Computed values

1. freestanding (-111)-oriented monoclinic Hf0.5Zr0.5O2 (P21/c) thin film with a thickness of 5 cation layers, alternating planes of hafnium and zirconium, uptake of 5 H2O per 44 Å² cell on each face: one-shot HSE06 on r²SCAN+rVV10 orbitals and geometries (remark: the same calculation in r2SCAN+rVV10 missed its lab check) surface energy (mean of both faces, relative to the crystal and free H2O at 0 K) -0.50 J/m², energy change from the bare film (per H2O taken up, negative if favorable) -0.868 eV
2. a free-standing (100) film of 6 cation layers cut from monoclinic (P21/c) HfO2, with 1 × (O replaced by 2 Cl) on each face per 27 Å² cell: r²SCAN+rVV10 (remark: not checked against measurements) surface energy (mean of both faces, relative to the crystal and free HCl and H2O at 0 K) 1.26 J/m², energy relative to the bulk monoclinic (P21/c) phase and free HCl and H2O at 0 K 356.8 meV per cation, energy change from the bare film (per O replaced by 2 Cl, taking up HCl and giving off H2O, negative if favorable) -1.598 eV, magnitude of the difference between its faces' vacuum levels 0.00 eV, change in ionisation energy from the bare film (from the bulk band edge, mean of both faces) 0.68 eV
3. a free-standing (001) film of 6 cation layers cut from polar orthorhombic (Pca21) ZrO2, polar axis c, 1×2 cell, with 1 × (O²⁻ added on the positive face and O²⁻ taken off on the negative face) per 53 Å² cell: PBEsol on r²SCAN+rVV10 geometries (remark: not checked against measurements) surface energy (mean of both faces) 1.77 J/m², energy relative to the bulk monoclinic (P21/c) phase 543.5 meV per cation, energy of the crystal that it was cut from relative to the bulk monoclinic (P21/c) phase 52.3 meV per cation, vacuum level at the polarization's positive face minus that at its negative face -0.57 eV